Computed values

| formula | symmetry | experiment | theory | modulus of rigidity (G) [GPa] | Young's modulus E [GPa] |
|---|---|---|---|---|---|
| W3CoB3 | Cmcm, no. 63 | - | DFT (r2SCAN) | 222 | 553 |
| BaRu2Ge2 | I4/mmm, no. 139 | - | DFT (r2SCAN) | 50 | 118 |
| Ba3Ti2O7 | Fmm2 | - | DFT (r2SCAN) | 53 | 135 |
| AgTa3O8 | P21/c, no. 14 | - | DFT (r2SCAN) | 53 | 142 |
| TbRhGe | Pnma | - | DFT (r2SCAN) | 57 | 149 |
| Sc4S | R-3m, no. 166 | - | r2SCAN+rVV10 | 37 | 93 |
| Ti2NiRhSb2 | R3m | - | r2SCAN+rVV10 | 51 | 136 |
| Y24Cu7MoO48 | P1 | - | r2SCAN+U | 68 | 177 |
| Zr2Be2Pb | P4/mbm, no. 127 | - | DFT (r2SCAN) | 79 | 193 |
| Sb2Se2S | R-3m, no. 166 | - | r2SCAN+rVV10 | 23 | 56 |
| Zn4SeS3 | R3m | - | DFT (r2SCAN) | 34 | 89 |
| Hf2Ta2C3 | R-3m, no. 166 | - | DFT (r2SCAN) | 182 | 442 |
| Cu3Ag | P4/nmm | - | DFT (r2SCAN) | 33 | 91 |
| Cu3GaSe4 | I-42m | - | DFT (r2SCAN) | 19 | 52 |
| Dy12Ge5S28 | P1, no. 1 | - | r2SCAN+rVV10 | 35 | 90 |
| β-Mo2N | - | Mo2N (fcc, Fm-3m): Young's modulus = 401 GPa (film, nanoindentation) | DFT-PBEsol | 114 | 306 |
| Er3InS6 | Cmc21 | - | DFT (r2SCAN) | 34 | 87 |
| Cu8Ga7SbO16 | C2/m | - | DFT-PBEsol | 54 | 144 |
| Cs3Mo2N5 | I41, no. 80 | - | DFT (r2SCAN) | 15 | 39 |
| ThB6 | Pm-3m | - | DFT (r2SCAN) | 131 | 323 |
| Ti7Nb8C16Bi | P-1, no. 2 | - | DFT-PBEsol | 187 | 456 |
| perovskite-type LuRh3B | - | - | DFT-PBEsol | 103 | 267 |
| La10Sn4O3 | I4/mmm, no. 139 | - | r2SCAN+rVV10 | 34 | 87 |
| In4Sb3N | P-43m, no. 215 | - | DFT (r2SCAN) | 13 | 36 |